First-principles data

ordered HfSTe0.75Se0.25, 2D sheet
functional: PBEsol
ionization potential: 5.1 eV

orthorhombic N2 O1 Ta1 Y1 (Pmc2_1), (110) surface, t_film = 12.5 Å
functional: HSEsol
ionization potential: 6.6 eV

Pb4SnS5 (R-3m), (11-20) surface, 4.2 Å film
functional: HSE06
ionization potential: 5.1 eV

barium copper sulfur fluoride, film with its surfaces parallel to the (100) planes, ~8 Å thick, outermost F replaced by H
functional: PBEsol
ionization potential: 3.7 eV

K2PtSb2 (Cmcm), (010) surface, 14.5 Å film
functional: SCAN+rVV10
ionization potential: 2.6 eV

stannite copper cadmium germanium sulfide, (100) surface, t_film = 8.2 Å
functional: SG4
ionization potential: 5.5 eV

tetragonal zircon BiVO4 (I41/amd), (100) surface, 11.0 Å film
functional: HISS+SOC
ionization potential: 8.7 eV

Mg2ZnO3, (001) film, about 13 Å thick ({100} on the underlying cubic axes)
functional: HSE06
ionization potential: 5.8 eV

tetragonal Co1 O6 Sr2 Tc1 (I4/m), (100) surface, t_film = 5.5 Å
functional: HISS
remark: not the ground state; doubtful: this k-mesh is coarse for a metal
ionization potential: 5.9 eV

orthorhombic Ag2 Ge1 K2 Se4 (Fddd), (010) surface, t_film = 10.2 Å
functional: r2SCAN
ionization potential: 5.3 eV

trigonal Cd1 Na2 S1 Te1 (P3m1), (11-20) surface, t_film = 11.4 Å
functional: MS-PBEl
ionization potential: 4.7 eV

Na2ZrCl6 (R-3), sheet, 2 layers
functional: r2SCAN+D3(BJ)
ionization potential: 8.5 eV

monoclinic ordered In0.5Ga0.5S (P2_1/m), (100) surface, t_film = 12.7 Å
functional: HSE06
ionization potential: 5.5 eV

ordered Mg0.5Zn0.5O, film with its surfaces parallel to the (001) planes, film thickness ~12 Å, {110}-oriented with respect to the parent cubic axes, Cd in place of the outermost Zn
functional: r2SCAN+D3(BJ)
ionization potential: 4.4 eV

monoclinic ordered Hf0.75Ti0.25S1.25Se0.75 (Cm), 2D sheet, 1-layer
functional: HSE06+D3(BJ)
remark: doubtful
ionization potential: 6.4 eV

monoclinic N1 Nb1 O3 Zr1 (P2_1), (100) surface, t_film = 14.9 Å
functional: r2SCAN
ionization potential: 7.2 eV